Simulation summary

r²SCAN+D3(BJ) gives C₁₀H₆Cl₂AuI₄N₂ (P1̄, no. 2) a density of 3.463 g/cm³, a mean distance to the nearest neighbour of 1.465 Å, a lattice constant a of 6.717 Å, a lattice constant b of 8.589 Å, a lattice constant c of 8.860 Å and a mean distance from the Au site to its 2 nearest neighbours of 2.103 Å. SCAN+rVV10 gives Hf2SiGeO8 (I-4m2) a hole mass (harmonic mean over directions) of 2.545 m_e and a median energy of the optical transitions of 10.22 eV. DFT (PBEsol) gives V₂Ti₂Si₂C (Cm, no. 8) (under an applied pressure of 3 GPa) a volume of 13 Å³/atom. DFT-LDA gives MnSiAl₂ (I4/mmm, no. 139) (remark: doubtful) a lowest optical phonon at the zone centre (negative if imaginary) of 197.1 cm⁻¹. hybrid DFT (HSE06) gives VRbBr₆ (F4̄3m, no. 216) (in the unit cell of CsVBr₆) a calculated band gap of 1.5 eV. DFT (r2SCAN) predicts that PdK₂Se₂ (Immm, no. 71) has a calculated smallest direct gap of 1.530 eV. optB88-vdW gives C₅H₉NO₃S (P1, no. 1) (under an applied pressure of 1.5 GPa) a calculated band gap of 3.9 eV. MACE-MPA-0 (machine-learned potential) gives In₃CuMn₂ (P4/mmm, no. 123) a bulk modulus of 66 GPa. DFT (PBEsol) predicts that In₂TaTi₃C₂ (P3m1, no. 156) has a calculated band gap of 0.0 eV. SOGGA11 gives Mn5ZnGa4 (P4/mmm) (+2.4% biaxial strain in the (001) plane) a density of states within about 0.2 eV of the Fermi level of 0.562 states/eV per atom, a spin polarisation near the Fermi level of -30.52 % and a largest spin moment on one atom of 2.433 μB. SevenNet-l3i5 (machine-learned potential) predicts that MnGeO₃ (R32, no. 155) (remark: not the ground state) has a lowest optical phonon at the zone centre (negative if imaginary) of 112.5 cm⁻¹. SevenNet-0 (machine-learned potential) gives SnCu₇ (Fm3̄m, no. 225) a shear modulus (Hill average) of 29.83 GPa, a Young's modulus (Hill average) of 82.33 GPa, an elastic constant C11 of 136.8 GPa, an elastic constant C12 of 103.2 GPa, an elastic constant C44 of 43.79 GPa and a Poisson's ratio (Hill average) of 0.380.